Tl2NbSCl5 (space group I4mm) by r2SCAN+rVV10 -> electron effective mass 1.60 electron masses
NaLiNbBr6 (space group P-31c) by r2SCAN+rVV10 -> electron effective mass 2.80 electron masses
MgScAlO4 (space group R3m) by r2SCAN -> electron effective mass 2.60 electron masses
rubidium uranium molybdenum oxide Rb2U3MoO12 (space group C2/m) by r2SCAN+U -> electron effective mass 7.00 electron masses
Rb4As2O7 (space group C2) by r2SCAN -> electron effective mass 0.49 electron masses
benitoite-type KCaP3O9 by r2SCAN -> electron effective mass 0.55 electron masses
potassium platinum hydride K2PtH4 (space group P42/mnm) by r2SCAN -> electron effective mass 0.77 electron masses
K2CdGeSe4 (space group I-42m) by r2SCAN+rVV10 -> electron effective mass 0.49 electron masses
NaPuGe2Br8 (space group P2/m) by r2SCAN+rVV10 -> electron effective mass 20.00 electron masses
calcium rhodium fluoride Ca2RhF8 (space group C2/m) by r2SCAN -> electron effective mass 11.00 electron masses
gibbsite Al(OH)3 by r2SCAN+rVV10 -> electron effective mass 0.48 electron masses
CuFeICl3 (space group P1) by r2SCAN+U+rVV10 -> electron effective mass 10.00 electron masses
CsCaErBr6 (space group P312) by r2SCAN+rVV10 -> electron effective mass 4.10 electron masses
cesium cerium erbium sulfide Cs3CeEr2S6 (space group C2/m) by r2SCAN+rVV10 -> electron effective mass 0.53 electron masses
Cu2NiTeO6 (space group I212121) by r2SCAN+U -> electron effective mass 6.10 electron masses
strontium manganese tin bromide SrMnSnBr6 (space group P-31c) by r2SCAN+U+rVV10 -> electron effective mass 0.71 electron masses
C14H14IN3O3S (space group P-1) by r2SCAN+rVV10 -> electron effective mass 39.00 electron masses
SbO2(OH) (space group Fdd2) by r2SCAN -> electron effective mass 0.33 electron masses
K2Be(C2O4)2 (space group Pnma) by r2SCAN -> electron effective mass 19.00 electron masses
C16H12CdN10O6 (space group P-1) by r2SCAN+rVV10 -> electron effective mass 8.00 electron masses
SrAlB3O7 (space group Cmme) by r2SCAN -> electron effective mass 0.78 electron masses
C14H9F5N2O2 (space group P21) by r2SCAN+rVV10 -> electron effective mass 9.90 electron masses
CaMg3GeN4 (space group Cm) by r2SCAN -> electron effective mass 0.27 electron masses
C14H14ClNO2S (space group P-1) by r2SCAN+rVV10 -> electron effective mass 3.80 electron masses
copper fluoride CuF3 (space group C2/m) by r2SCAN+rVV10 -> electron effective mass 9.40 electron masses
K3InCl6 (space group P21/c) by r2SCAN+rVV10 -> electron effective mass 0.85 electron masses
CoVAsO6 (space group P-31c) by r2SCAN+U -> electron effective mass 1.20 electron masses
rubidium potassium dysprosium fluoride Rb2KDyF6 (space group P21/c) by r2SCAN -> electron effective mass 0.54 electron masses
Cs2KBi2Br9 (space group P-3m1) by r2SCAN+rVV10 -> electron effective mass 0.41 electron masses
LaAgPoS (space group R-3m) by r2SCAN+rVV10 -> electron effective mass 0.89 electron masses
manganese indium chromium oxide MnInCr2O6 (space group P1) by r2SCAN+U -> electron effective mass 5.90 electron masses
rubidium lanthanum cerium oxide Rb2LaCeO4 (space group P2/m) by r2SCAN+U -> electron effective mass 0.72 electron masses